DFT results

KBa2Bi5O12 [P1, #1] was studied in r2SCAN, where its formation energy per atom equals -1.62 eV per atom.

InAl(BO3)2 [C2] was studied in r2SCAN, where its mean atomic volume equals 9.5 A^3/atom.